DFT results

| crystal | symmetry | case | functional | hole eff. mass (directional harmonic avg.) [mₑ] |
|---|---|---|---|---|
| PtS₂Se₂Sn | C2/m | two-dimensional (2D) nanosheet, 2-layer slab | r2SCAN+rVV10+SOC | 0.361 |